Simulation summary

According to r²SCAN, C on O's site near the interface of amorphous HfO2 on amorphous In2O3 (6.4 Å into the amorphous In2O3 from interface 1) (remark: one site in one model; one charge is only metastable; the glass itself may hold the carrier; includes a wider rearrangement of the stack; a lower state of another sort isn't counted; an unsure charge correction; the same calculation in HSE06 missed its lab check) has a transition level above valence band of amorphous In2O3 (+6/+4) of 2.07 eV.